DFT results

We ran r2SCAN on Ni4ScSi3 (Cm) and found that its ρ is 6.01 g cm⁻³, its decomposition energy (negative if stable) is 43 meV per atom, its crystal binding energy relative to isolated atoms is 5.25 eV atom⁻¹ and its density of states at the Fermi level is 0.44 per eV per atom.
When CoCr2CuTe6 (P3m1) is calculated with r2SCAN+rVV10, the ρ is 6.71 g cm⁻³, the decomposition energy (negative if stable) is 30 meV per atom, the crystal binding energy relative to isolated atoms is 3.47 eV atom⁻¹ and the density of states at the Fermi level is 0.36 per eV per atom.
We ran r2SCAN on CaMoO5Sr (P21/c) and found that its ρ is 4.79 g cm⁻³, its decomposition energy (negative if stable) is 68 meV per atom and its crystal binding energy relative to isolated atoms is 5.78 eV atom⁻¹.
We ran r2SCAN+rVV10 on Te6Ti5 (R-3) and found that its ρ is 6.29 g cm⁻³, its decomposition energy (negative if stable) is 22 meV per atom, its crystal binding energy relative to isolated atoms is 4.44 eV atom⁻¹ and its density of states at the Fermi level is 0.72 per eV per atom.
We ran r2SCAN on Mo2O7Zn (C2/c) and found that its ρ is 5.27 g cm⁻³, its decomposition energy (negative if stable) is 17 meV per atom and its crystal binding energy relative to isolated atoms is 5.26 eV atom⁻¹.
When HfNi2O5 (P1) is calculated with r2SCAN+U, the ρ is 7.41 g cm⁻³ and the decomposition energy (negative if stable) is 169 meV per atom.
Experiment gives Cr2Zr (phase not stated) a density of 6.8 g/cm³. We ran r2SCAN on Cr2Zr (I41/amd) and found that its ρ is 6.47 g cm⁻³, its crystal binding energy relative to isolated atoms is 4.10 eV atom⁻¹ and its density of states at the Fermi level is 0.758 per eV per atom.
We ran r2SCAN on InThMo2N5 (P2) and found that its ρ is 8.72 g cm⁻³, its decomposition energy (negative if stable) is 142 meV per atom, its crystal binding energy relative to isolated atoms is 5.56 eV atom⁻¹ and its density of states at the Fermi level is 0.13 per eV per atom.
We ran r2SCAN on CrS3Sn (R3c) and found that its ρ is 4.45 g cm⁻³, its decomposition energy (negative if stable) is 125 meV per atom, its crystal binding energy relative to isolated atoms is 3.75 eV atom⁻¹ and its density of states at the Fermi level is 0.54 per eV per atom.
We ran r2SCAN on SrCo2NbN3 (P1) and found that its ρ is 6.38 g cm⁻³, its crystal binding energy relative to isolated atoms is 5.06 eV atom⁻¹ and its density of states at the Fermi level is 0.22 per eV per atom.
When TiSnO4 (Pmc21) is calculated with r2SCAN, the ρ is 5.13 g cm⁻³ and the crystal binding energy relative to isolated atoms is 5.69 eV atom⁻¹.
We ran r2SCAN+rVV10 on Al2S5Zr (C2/c) and found that its ρ is 3.13 g cm⁻³, its decomposition energy (negative if stable) is 75 meV per atom and its crystal binding energy relative to isolated atoms is 4.99 eV atom⁻¹.